Computed values

Crystal  Symmetry  System  Method  Remark  Result
diamond cubic silicon  -  (Mnᵢ + Au_Si) complex, charge -1, spin 5/2, about C3v symmetry, nucleus: Si with 4 Si at 2.32 to 2.44 Å and 1 Mn at 2.50 Å, 2.5 Å from the atom with the most spin, mean of 3 alike  HSE  sensitive to the k-mesh; the isotropic part lacks core polarization  ²⁹Si A-tensor principal component of least magnitude 2.21 MHz; ²⁹Si hyperfine parameter A2 (principal values ordered by magnitude) 2.59 MHz; ²⁹Si A-tensor eigenvalue of greatest magnitude 5.43 MHz
Al(CH₃)Cl on Al/Ru-terminated RuAl(110)  -  -  rev-vdW-DF2  -  d(Al_ads–Ru_surf), shortest 2.45 Å; shortest bond from adsorbate Al to surface Al 2.94 Å; d(Cl_ads–Ru_surf), shortest 2.53 Å; aluminum–carbon bond length in the adsorbate 1.97 Å; carbon–hydrogen bond length in the adsorbate 1.10 Å; aluminum–chlorine bond length in the adsorbate 2.27 Å
atomic N on CH₂CHCH₂-precovered Mo(110) (2.7 CH₂CHCH₂/nm²)  -  1.12 nm² surface supercell  rev-vdW-DF2  -  q_Bader(ads) -1.24 e; work-function difference between the surface with and without the adsorbate 0.05 eV; top harmonic vibrational frequency of the adsorbed species 551 cm^-1
dissociation of adsorbed Al(CH₃)₂Cl into adsorbed Al(CH₃)Cl and CH₃ on Al-terminated Al₃Ta(110) with 7.2 preadsorbed Br atoms per nm²  -  1.4 nm² surface supercell  harmonic transition-state theory on optB88-vdW//rev-vdW-DF2  the same calculation in rev-vdW-DF2 missed its lab check on clean surfaces' barriers; the surface itself rearranges; the layer rearranges into a lower form than its reference; the barrier may be far too high, as the path may not begin at the reactant's lowest pose; counts from the reactant's rearranged layer; the top may be too high, as its layer is in a higher form than the reactant's; may include a further rebuilding of the surface; may be too fast, as any rise to the separated fragments isn't counted  decadic logarithm of the forward rate coefficient in s⁻¹ at 200 °C -2.0; decadic logarithm of the forward rate coefficient in s⁻¹ at 300 °C 0.5; decadic logarithm of the forward rate coefficient in s⁻¹ at 400 °C 2.2
cubic platinum dialuminide  Fm-3m, #225  fluorite structure, [100] tension superimposed on a constant hydrostatic tension of 2 GPa, other stress components relaxed, stress and strain relative to the hydrostatic state  r²SCAN  past the first instability in r2SCAN  Cauchy stress at 10% tensile strain 8.12 GPa; Cauchy stress at 12.5% tensile strain 9.84 GPa; Cauchy stress at 15% tensile strain 11.9 GPa; Cauchy stress at 17.5% tensile strain 13.8 GPa; Cauchy stress at 20% tensile strain 16.0 GPa; Cauchy stress at 22.5% tensile strain 18.3 GPa
gaseous Ru(Me-amd)(CO)2  -  name: dicarbonyl(N,N'-dimethylacetamidinato)ruthenium  binary-encounter-Bethe (BEB) theory on G0W0 levels//ωB97X-D3(BJ)  not checked against measurements  rate coefficient for ionization by electron impact (Maxwell–Boltzmann distribution, k_BT_e = 2 eV) 1.2e-15 m³/s; rate coefficient for ionization by electron impact (Maxwell–Boltzmann distribution, k_BT_e = 3 eV) 7.7e-15 m³/s; rate coefficient for ionization by electron impact (Maxwell–Boltzmann distribution, k_BT_e = 5 eV) 4.2e-14 m³/s; rate coefficient for ionization by electron impact (Maxwell–Boltzmann distribution, k_BT_e = 10 eV) 2e-13 m³/s
gaseous SnMe2F  -  name: fluorodimethyltin  binary-encounter-Bethe (BEB) theory on Hartree-Fock orbitals with an ωB97M-V threshold  this method missed its lab check  σ_max (total electron-impact ionization) 10.2 Å²
unmodified tantalum (110)  -  ordered monolayer of the phosphonic acid C12H24F3O3P (R-PO(OH)2 → RPO3H* + ½ H2, R = 12,12,12-trifluorododecyl), molecules packed at 3.26 per nm², 1 to a cell  BEEF-vdW on rev-vdW-DF2 geometries  this kind of calculation missed its lab check; such changes were mostly too negative  work function change upon coating -1.79 eV